Computed values

r2SCAN+rVV10 predicts that the (11-1) surface plane of SnBeLi2Te4 (space group Pm, no. 6) has a specific surface energy of 0.34 J/m2.